DFT results

r2SCAN predicts that Hf2TaAlC2 in P63/mmc has a compression modulus of 181 GPa. r2SCAN gives V2TcOs(110) in Fm-3m a vacuum work function of 4.82 eV. r2SCAN+rVV10 gives CdGa2Cl8 in Pc a formation energy of -1.41 eV atom⁻¹. r2SCAN+rVV10 predicts that Cs4BaCl6 in R-3c has a V/N of 38.5 A^3/atom.